DFT results

| Compound | Space group | Functional | Spontaneous polarization [μC/cm2] |
|---|---|---|---|
| Al1 Bi1 O3 | P4mm | PBEsol, at 0 K, by one route | 134.2 |
| Cl2 I3 Nb1 | Imm2 | r2SCAN+rVV10, at 0 K, by one route | 26.7 |
| Na5Al3F14 | P4/mnc | r2SCAN, at 0 K, by one route | 0.0 |
| Be1 Bi1 F1 O2 | P4mm | r2SCAN, at 0 K, by one route | 165.3 |
| DyBiOS2 | P4/nmm | r2SCAN, at 0 K, by one route | 0.0 |
| MoOCl4 | I4 | r2SCAN+D4, at 0 K, by one route | 35.7 |
| Cs1 Nb2 Nd1 O7 | Pmc2₁ | r2SCAN, at 0 K, by one route | 21.5 |
| Pb1 Se3 Sn2 | Cmc2₁ | r2SCAN+rVV10, at 0 K, by one route | 45.9 |
| F1 H5 O2 | C2 | r2SCAN+rVV10, at 0 K, by one route | 33.8 |
| Br3 Cl3 Hg2 Pb1 | R3 | r2SCAN+rVV10, at 0 K, by one route | 24.7 |
| rhombohedral Sb2Se3 | R-3m | r2SCAN+rVV10, at 0 K, by one route | 0.0 |
| Fe2 In1 O4 | C2/m | r2SCAN, at 0 K, by one route | 0.0 |